DFT results

TM run on Sc₆Se₃Te₂O in C2/m, monoclinic (remark: doubtful: it includes the strain energy of another functional's geometry) finished: energy of mixing from Sc2SeTe and Sc2SeO in the R-3m structure = 79.44 meV/atom